Sb4GaN4As in I-4m2; MS0; 589 nm reflectivity: 47.74 %; real part of the complex refractive index at 589 nm: 2.934; extinction coefficient κ (λ = 589 nm): 2.643; real part of the complex refractive index at 193 nm: 1.513; extinction coefficient κ (λ = 193 nm): 1.887